r²SCAN with semicore states gives an In atom (bonded to 5 O at 2.07 to 2.20 Å) in amorphous oxide of In and Ga in the atomic ratio 1:1 (defect-free, quenched sample 2) (remark: such values missed their lab check, which had only other elements; a learned potential made the glass) a quadrupole coupling C_Q of ¹¹⁵In of 185 MHz.

HSE06 on r²SCAN geometries gives an In atom (bonded to 5 O; to 4 O without the defect; 2.66 Å from the defect) at interstitial H (charge -1; as a hydroxyl; nearest metals Zn at 2.6 Å, In at 2.6 Å, In at 2.7 Å, Ga at 3.0 Å and Ga at 3.1 Å) in amorphous indium gallium zinc oxide with an atomic ratio of In:Ga:Zn = 1:3:2 (remark: such values missed their lab check, which had only other elements; a learned potential made the glass; metals trap two of the electrons, and in HSE06 such forms are almost never as stable as charge +1) a quadrupole coupling C_Q of ¹¹⁵In of -315 MHz.

r2SCAN meta-GGA predicts that an In atom (bonded to 5 O at 2.12 to 2.34 Å) in amorphous In-Ga oxide (In:Ga = 3:1) (defect-free, quenched sample 3) (remark: such values missed their lab check, which had only other elements; a learned potential made the glass) has a quadrupole coupling C_Q of ¹¹⁵In of -177 MHz and a field-gradient asymmetry η of 0.29.

HSE06 on r²SCAN geometries gives an In atom (bonded to 6 O; 3.62 Å from the defect) at interstitial H (charge -1; as H on metal; nearest metals Zn at 1.7 Å, Ga at 1.7 Å, Zn at 2.9 Å, Zn at 3.0 Å and In at 3.3 Å) in amorphous In-Ga-Zn oxide (In:Ga:Zn = 1:1:2) (remark: such values missed their lab check, which had only other elements; a learned potential made the glass; usually not the lowest form at this charge; includes a lasting rearrangement of the glass) a quadrupole coupling C_Q of ¹¹⁵In of -188 MHz.

LAK on r²SCAN geometries gives an In atom (bonded to 6 O; 2.75 Å from the defect) at interstitial H (charge +1; as a hydroxyl; nearest metals In at 2.5 Å, In at 2.7 Å, In at 2.7 Å, In at 2.7 Å and Zn at 2.7 Å) in amorphous indium gallium zinc oxide with an atomic ratio of In:Ga:Zn = 2:2:1 (remark: such values missed their lab check, which had only other elements; a learned potential made the glass; includes a lasting rearrangement of the glass) a quadrupole coupling C_Q of ¹¹⁵In of -225 MHz.

HSE06 on r²SCAN geometries predicts that an In atom (with a share of the trapped electrons; neighbours O at 2.10, 2.14, 2.16 and 2.55 Å; nearest metal Ga at 2.70 Å; 3.01 Å from the defect) at interstitial H (charge -1; as a hydroxyl; nearest metals Zn at 2.4 Å, Zn at 2.4 Å, Ga at 2.7 Å, In at 3.0 Å and Zn at 3.4 Å) in low-density amorphous InGaZnO4 (5.24 g/cm³) (remark: such values missed their lab check, which had only other elements; a learned potential made the glass; metals trap two of the electrons, and in HSE06 such forms are almost never as stable as charge +1; includes a lasting rearrangement of the glass) has a quadrupole coupling C_Q of ¹¹⁵In of -333 MHz and a field-gradient asymmetry η of 0.22.

r2SCAN meta-GGA gives an In atom (with a share of the trapped electrons; neighbours O at 2.12, 2.17, 2.17, 2.33 and 2.47 Å; nearest metal In at 3.16 Å; 2.07 Å from the defect) at an O vacancy (charge 0; the missing O was bonded to 3 In and 1 Zn; nearest metals In at 1.7 Å, In at 2.1 Å, Zn at 2.3 Å, In at 2.4 Å and Zn at 3.3 Å) in amorphous indium gallium zinc oxide with an atomic ratio of In:Ga:Zn = 4:1:1 (remark: such values missed their lab check, which had only other elements; a learned potential made the glass; it may ionize in a larger cell) a quadrupole coupling C_Q of ¹¹⁵In of 256 MHz and a field-gradient asymmetry η of 0.63.

HSE06 on r²SCAN geometries gives an In atom (bonded to 5 O at 2.08 to 2.23 Å) in glassy In2O3 (defect-free, quenched sample 3) (remark: such values missed their lab check, which had only other elements; a learned potential made the glass) a quadrupole coupling C_Q of ¹¹⁵In of -156 MHz.

LAK on r²SCAN geometries gives an In atom (bonded to 6 O; 3.60 Å from the defect) at an O vacancy (charge +2; the missing O was bonded to 2 In and 2 Zn; nearest metals Zn at 2.2 Å, In at 2.4 Å, In at 2.5 Å, Zn at 2.7 Å and Ga at 3.4 Å) in amorphous indium gallium zinc oxide with an atomic ratio of In:Ga:Zn = 3:1:1 (remark: such values missed their lab check, which had only other elements; a learned potential made the glass) a quadrupole coupling C_Q of ¹¹⁵In of -112 MHz.

HSE06 on r²SCAN geometries gives an In atom (bonded to 5 O at 2.09 to 2.36 Å) in amorphous indium gallium zinc oxide with an atomic ratio of In:Ga:Zn = 2:3:1 (defect-free, quenched sample 1) (remark: such values missed their lab check, which had only other elements; a learned potential made the glass) a quadrupole coupling C_Q of ¹¹⁵In of 162 MHz.

r2SCAN meta-GGA gives an In atom (with a share of the trapped electrons; neighbours O at 2.17, 2.22 and 2.27 Å; nearest metal Zn at 2.80 Å; 4.38 Å from the defect) at interstitial H (charge -1; as a hydroxyl; nearest metals Zn at 2.4 Å, Zn at 2.4 Å, Zn at 2.6 Å, Zn at 2.8 Å and Zn at 2.9 Å) in amorphous oxide of In and Zn in the atomic ratio 1:5 (remark: such values missed their lab check, which had only other elements; a learned potential made the glass; it may ionize in a larger cell; metals trap two of the electrons, and in HSE06 such forms are almost never as stable as charge +1; includes a lasting rearrangement of the glass) a quadrupole coupling C_Q of ¹¹⁵In of -322 MHz and a field-gradient asymmetry η of 0.39.

r2SCAN meta-GGA predicts that an In atom (bonded to 5 O at 2.02 to 2.56 Å) in amorphous oxide of In and Zn in the atomic ratio 1:3 (defect-free, quenched sample 4) (remark: such values missed their lab check, which had only other elements; a learned potential made the glass) has a quadrupole coupling C_Q of ¹¹⁵In of -250 MHz and a field-gradient asymmetry η of 0.69.